{"compound": "orthorhombic Co₃Ga₂Ge", "space_group": "Cmmm", "system": "+1.2% shear strain between [100] and [001]", "method": "r2SCAN meta-GGA", "density of states within about 0.2 eV of the Fermi level [states/eV per atom]": 0.343, "spin polarisation near the Fermi level [%]": 25.40, "largest spin moment on one atom [μB]": 0.756, "energy relative to the unstrained cell [meV/atom]": 0.507, "shear stress [GPa]": 1.148}
{"compound": "orthorhombic Rh₃V₂", "space_group": "Immm", "method": "r2SCAN meta-GGA", "density of states within about 0.2 eV of the Fermi level [states/eV per atom]": 0.967}